Task: estimate the HSE06 result for Mg₃CuO₄ in Pm-3m, No. 221 (in the unit cell of Mg₃CdO₄).
Answer: net spin moment 0.02 Bohr magnetons per atom

Q: What does WC give for CoPtCu₂ in Pmmm, No. 47?
A: The net spin moment is 0.51 Bohr magnetons per atom.

Task: estimate the PBE+D3(BJ) result for ZrVS₃Se in P3m1, No. 156.
Answer: net spin moment 0.17 Bohr magnetons per atom

Task: estimate the PBE result for Mn3Co2Ni in P4/mmm.
Answer: net spin moment 2.15 Bohr magnetons per atom